Simulation summary

orthorhombic strontium gallate (SrGa₂O₄) (#40), O-site N (site 1 of 3), 1 out of 24
functional: DD-RSH-CAM
remark: doubtful
calculated maximum gap around the Fermi energy: 4.885 eV
measured: undoped SrGa2O4 (phase not stated): optical gap = 4.7 eV (optical absorption)

(10-10) trigonal Mo₂Zn surface (#164), slab thickness = 15.3 Å
functional: DFT (PBEsol)
surface energy per unit area: 3.20 J/m2

Ta3NbP4 (Imm2), (100) surface, 8.2 Å film
functional: PET-OMat-S (machine-learned potential)
surface energy per unit area: 2.35 J/m2

(11-20) trigonal LiLuSTe surface (#156), slab thickness = 6.1 Å
functional: r2SCAN+D3(BJ)+SOC
surface energy per unit area: 0.82 J/m2

monoclinic ordered Pb₃SnTe₁.₅S₀.₅Se₂ (#8)
functional: DFT (r2SCAN)
heat of formation: -0.54 eV per atom

orthorhombic copper indium disulfide (CuInS₂) (#62), (1 0 0) face, slab thickness = 19.2 Å
functional: SOGGA
remark: doubtful: it includes the strain energy of another functional's geometry
surface energy per unit area: 0.46 J/m2

orthorhombic Fe₂NiB₂ (#71)
functional: DFT (PBEsol)
average distance between Ni and its 4 nearest neighbours: 1.997 Å

(1 0 0) tetragonal LaPdGeP surface (#129), slab thickness = 8.3 Å
functional: hybrid DFT (HSE06)
remark: doubtful: it includes the strain energy of another functional's geometry
surface energy per unit area: 1.13 J/m2

hexagonal Nb₂ZnAl₃ (#194)
functional: r2SCAN+SOC
DOS within ~0.4 eV of EF: 0.355 states/eV per atom

orthorhombic IrRh (#59)
functional: DFT (r2SCAN)
remark: doubtful
average band velocity magnitude at EF: 4.749 10⁵ m/s

GeI2 (R-3m), Te substituting for I (site 2 of 3), 16.7% Te
functional: rev-vdW-DF2
remark: doubtful
net spin magnetic moment per cell: 0.264 μB
largest local spin magnetic moment μ_spin: 0.058 μB

tetragonal K₂HgSnSe₄ (#121), Hg-site Au, 1 out of 4
functional: DFT (r2SCAN)
net spin magnetic moment per cell: 1 μB
largest local spin magnetic moment μ_spin: 0.243 μB

orthorhombic YGa₄Al (#51), Al-site Ni, 1 out of 4
functional: DFT (PBEsol)
DOS within ~0.4 eV of EF: 0.387 states/eV per atom

LiLa2TaO6 (R-3)
functional: DFT (PBEsol)
remark: doubtful
average electron effective mass: 1.87 mₑ

tetragonal Ti₃VRu₈Ni₄ (#139)
functional: r2SCAN+rVV10
DOS within ~0.4 eV of EF: 0.870 states/eV per atom
E_mix (ref. VRu₂Ni and TiRu₂Ni, both P4/mmm): -1.941 meV per atom

monoclinic PdNi₃N (#12), neutral Ni vacancy (site 2 of 3), 30-atom cell, μi = μi(pure element)
functional: N12
remark: doubtful: it includes the strain energy of another functional's geometry
formation energy E_f: 1.17 eV

monoclinic RuIr₃ (#12), Ir-site Ni (site 3 of 3), 1 out of 24
functional: DFT (r2SCAN)
lattice parameter a: 5.402 Å
cell length b: 5.398 Å
cell parameter along the c axis: 8.104 Å
⟨d⟩ from the doped site to its 12 NNs: 2.690 Å
change in average atomic volume: -0.642 %

ZrAu2Al (Fm-3m), Ti substituting for Zr, 1 in 8
functional: r2SCAN+rVV10
ΔE_sub: 0.44 eV

(0 1 0) orthorhombic Na₅InO₄ surface (#59), slab thickness = 11.4 Å
functional: hybrid DFT (HSE06)
ionization potential (IP): 4.43 eV

BaCa4Te5 (C2/m), (100) surface, 13.1 Å film
functional: hybrid DFT (HSE06)
surface energy per unit area: 0.65 J/m2

(0 1 0) triclinic Pt₇Cu₄ surface (#2), slab thickness = 9.2 Å
functional: DFT (PBEsol)
work function: 5.20 eV

Y4Co2Ni6SiGe7 (I-42m)
functional: PET-OMat-S (machine-learned potential)
heat of formation: -0.68 eV per atom

tetragonal RuAl₂ (#139), Al-site Cd, 1 out of 32
functional: DFT (r2SCAN)
lattice parameter a: 3.130 Å
cell parameter along the c axis: 8.485 Å
⟨d⟩ from the doped site to its 14 NNs: 2.845 Å
change in average atomic volume: 0.969 %

orthorhombic Ti₇As₂S₂ (#44)
functional: DFT (LDA)
DOS within ~0.4 eV of EF: 0.684 states/eV per atom

TlGaSe2 (I4/mcm), (100) surface, 8.0 Å film
functional: DFT (PBEsol)
calculated energy band gap: 0.84 eV
measured: bulk TlGaSe2 (C2/c): band gap = 1.93 eV

triclinic Mg₂ZnNiF₈ (#2)
functional: DFT (r2SCAN)
largest local spin magnetic moment μ_spin: 1.768 μB

triclinic Ta₄IrRhNi₁₆ (#2)
functional: MACE-MPA-0 (machine-learned potential)
cell volume per atom: 12.4 A^3/atom

Mn3Al9Si (P63/mmc), Ag substituting for Mn, 1 in 6
functional: r2SCAN+rVV10
remark: doubtful: the moment doesn't fit the electron count, so bands are partly filled on this k-mesh
calculated E_gap (HOMO-LUMO): 0.000 eV

monoclinic antimony sulphoiodide (SbSI) (#12), S-site As, 1 out of 12
functional: r2SCAN+D3(BJ)
lattice parameter a: 12.82 Å
cell length b: 4.053 Å
cell parameter along the c axis: 8.947 Å
⟨d⟩ from the doped site to its 3 NNs: 2.708 Å
change in average atomic volume: 0.425 %

cubic ordered KTa₀.₇₅Nb₀.₂₅O₃ (#229), neutral O self-interstitial, 40-atom simulation cell
functional: N12
calculated maximum gap around the Fermi energy: 1.721 eV
calculated E_gap (HOMO-LUMO): 1.721 eV

tetragonal TiV₅W₂ (#139), Ti-site Zr, 1 out of 4
functional: hybrid DFT (HSE06)
remark: doubtful: it includes the strain energy of another functional's geometry
ΔE_sub: 0.94 eV

cubic K₂FeO₆I (#225)
functional: DFT (r2SCAN)
remark: not the ground state
largest local spin magnetic moment μ_spin: 4.045 μB